DFT results

At the PET-OMat-S+D3(BJ) (machine-learned potential) level, TiSiC2 (P63mc, #186) shows an elastic constant C44 of 53.43 GPa, a Poisson's ratio (Hill average) of 0.317, a longitudinal speed of sound in a polycrystal of 8.975 km/s, a transverse speed of sound in a polycrystal of 4.645 km/s and an elastic Debye temperature of 683.6 K.

At the SevenNet-l3i5 (machine-learned potential) level, La3Pd2 (R-3) shows an elastic constant C44 of 4.53 GPa, a highest zone-centre vibration of the computed cell of 102.2 cm⁻¹, a Poisson's ratio (Hill average) of 0.460, a longitudinal speed of sound in a polycrystal of 2.573 km/s, a transverse speed of sound in a polycrystal of 0.702 km/s and an elastic Debye temperature of 78.26 K.

In the lab, TlGaTe2 (I4/mcm) shows a Debye temperature of 155 K (TlSe type). At the PBEsol level, TlGaTe2 (I4/mcm) shows an elastic constant C44 of 18.88 GPa, a Poisson's ratio (Hill average) of 0.260, a longitudinal speed of sound in a polycrystal of 2.625 km/s, a transverse speed of sound in a polycrystal of 1.496 km/s and an elastic Debye temperature of 160.5 K.

According to MACE-MPA-0 (machine-learned potential), potassium bismuthate (KBiO3) (R-3, #148) has an elastic constant C44 of 14.89 GPa, a highest zone-centre vibration of the computed cell of 552.2 cm⁻¹, a Poisson's ratio (Hill average) of 0.302, a longitudinal speed of sound in a polycrystal of 3.665 km/s, a transverse speed of sound in a polycrystal of 1.953 km/s and an elastic Debye temperature of 247.6 K.

According to PET-MAD-S 1.6 (machine-learned potential), Cd2MgSeTe2 (P3m1, #156) has an elastic constant C44 of 12.95 GPa, a Poisson's ratio (Hill average) of 0.339, a longitudinal speed of sound in a polycrystal of 3.462 km/s, a transverse speed of sound in a polycrystal of 1.710 km/s and an elastic Debye temperature of 179.6 K.

According to Stillinger-Weber (force field), ordered HgSe0.4Te0.6 (R3m, #160) has an elastic constant C44 of 14.22 GPa.

According to PET-OMat-S (machine-learned potential), Ca3S2Se (P-6m2, #187) has an elastic constant C44 of 28.66 GPa, a Poisson's ratio (Hill average) of 0.249, a longitudinal speed of sound in a polycrystal of 5.670 km/s, a transverse speed of sound in a polycrystal of 3.277 km/s and an elastic Debye temperature of 372.6 K.

At the MACE-MPA-0 (machine-learned potential) level, lanthanum orthoarsenate (LaAsO4) (I41/amd, #141) shows an elastic constant C44 of 39.57 GPa, a Poisson's ratio (Hill average) of 0.354, a longitudinal speed of sound in a polycrystal of 5.619 km/s, a transverse speed of sound in a polycrystal of 2.671 km/s and an elastic Debye temperature of 359.5 K.

At the PET-OMat-S (machine-learned potential) level, Al2CoRh (P4/mmm, #123) shows an elastic constant C44 of 118.2 GPa, a Poisson's ratio (Hill average) of 0.271, a longitudinal speed of sound in a polycrystal of 6.604 km/s, a transverse speed of sound in a polycrystal of 3.703 km/s and an elastic Debye temperature of 527.4 K.

According to MACE-MPA-0 (machine-learned potential), Cu2Th (P6/mmm, #191) has an elastic constant C44 of 31.30 GPa and a Poisson's ratio (Hill average) of 0.359.

According to EAM (force field), CuAg (P3m1, #156) has an elastic constant C44 of 35.78 GPa, a Poisson's ratio (Hill average) of 0.351, a longitudinal speed of sound in a polycrystal of 4.533 km/s, a transverse speed of sound in a polycrystal of 2.174 km/s and an elastic Debye temperature of 298.0 K.

According to PET-OMat-S (machine-learned potential), NbTaC (P3m1, #156) has an elastic constant C44 of 77.24 GPa and a Poisson's ratio (Hill average) of 0.301.